r²SCAN gives the complex formed by a P-on-Si substitution and a Sc-on-Si substitution (PSi–ScSi) in 4H-silicon carbide (polytype 4H, defect charge 0, Si position with 4-fold C coordination at 1.88-1.89 Å) (remark: such values missed their lab check) an initial-state C 1s BE shift vs. pristine bulk (one atom, 3.4 Å from defect center) of 0.23 eV, an initial-state Si 2p BE shift vs. pristine bulk (one atom, 3.5 Å from defect center) of -0.17 eV, an initial-state C 1s BE shift vs. pristine bulk (one atom, 3.5 Å from defect center) of -1.07 eV, an initial-state Si 2p BE shift vs. pristine bulk (one atom, 4.0 Å from defect center) of 0.19 eV, a Si 2p binding energy shift from the defect-free crystal in the initial-state approximation, for one atom 4.1 Å from the defect centre (lower value of 2 site types at this distance) of -0.21 eV and an initial-state ΔE_B(Si 2p) w.r.t. perfect crystal (one atom at r = 4.1 Å from defect center, higher-valued of 2 site types at this r) of 0.18 eV.